DFT results

Crystal & System & Functional & Remark & Result \\
\hline
reaction Ru(chd)(CO)3* → Ru(cyclo[CH2CHCHCHCHCH])(CO)3* + H* on Ru(0001) precovered with 5.0 O per nm² & 1.59 nm² cell, chd: 1,3-cyclohexadiene & rev-vdW-DF2 & the barrier may be too high, as the path starts above the reactants' lowest state & C-H distance in the transition state (breaking bond) 1.41 Å; magnitude of the transition state's imaginary frequency (rigid slab) 548 cm-1; net Bader charge on the adsorbate in the transition state -0.68 e; zero-point correction to the forward barrier -0.18 eV \\
Hacac adsorbed on Mo(110) & Hacac: acetylacetone (enol) & rev-vdW-DF2 & - & zero-point energy change on adsorption -0.07 eV; net Bader charge on the adsorbate -1.18 e; work function change on adsorption (one adsorbate per 1.12 nm²) -0.87 eV; highest harmonic wavenumber of the adsorbate 3069 cm-1 \\